Calculated properties

amorphous InGaZnO4 of low density (5.53 g/cm³), O atom (bonded to 1 In, 1 Ga and 2 Zn; to 1 In, 1 Ga and 1 Zn without the defect; 3.50 Å from the defect) at interstitial H (charge +1; as a hydroxyl; nearest metals Zn at 2.5 Å, In at 2.6 Å, Zn at 2.6 Å, Ga at 2.7 Å and Zn at 2.9 Å); r2SCAN (remark: not checked against measurements; a learned potential made the glass; the structure isn't a minimum in HSE06; includes a lasting rearrangement of the glass; without the cell's charged background, about 0.2 eV higher per unit of positive charge; with the core hole its sign may differ); initial-state O 1s binding-energy shift (relative to its element's mean in the defect-free film): -0.50 eV; initial-state O 1s binding-energy shift (relative to the same atom without the defect): 0.12 eV